With HSE06 hybrid DFT, we obtain for Co2Ag2Ir3 (Cm) (+1.6% biaxial strain in the (001) plane, other dimensions held) (remark: doubtful: the cell isn't fully relaxed) a near-Fermi-level density of states (DOS, window half-width ≈ 0.2 eV) of 0.361 states/eV per atom, a spin polarisation in the vicinity of the Fermi level of 6.30 %, a maximum atom-resolved spin moment of 2.417 Bohr magnetons, an E_strain of 2.756 meV atom⁻¹ and a direction-averaged in-plane stress σip (positive for tension) of 5.812 GPa.
Calculations on Lu₂IrCo (P4/mmm) with MS-PBEl yield a calculated E_gap of 0.0 eV.